Task: estimate the r2SCAN result for ScZrFeCo (P4mm).
Answer: a-axis lattice constant 3.142 Å, unit-cell parameter c 6.233 Å, ρ_calc 6.771 g/cc, mean nearest-neighbour distance 2.700 Å and average distance d_avg from Fe to the 14 nearest atoms 2.890 Å

Q: What does r2SCAN give for AlAu2 (Cmc21)?
A: The a-axis lattice constant is 3.242 Å, the b-axis length is 8.977 Å, the unit-cell parameter c is 7.040 Å, the ρ_calc is 13.64 g/cc and the mean nearest-neighbour distance is 2.674 Å.

Q: What does HSE06 give for BaSrTiSe4 (P21/m)?
A: The a-axis lattice constant is 7.126 Å, the b-axis length is 7.067 Å, the unit-cell parameter c is 8.963 Å, the ρ_calc is 4.558 g/cc, the mean nearest-neighbour distance is 2.606 Å and the lattice parameter β (conventional cell) is 108.1 degrees.

Q: What does r2SCAN give for Ge3Si4Sn (R3m)?
A: The a-axis lattice constant is 3.999 Å, the unit-cell parameter c is 39.41 Å, the ρ_calc is 4.097 g/cc and the mean nearest-neighbour distance is 2.424 Å.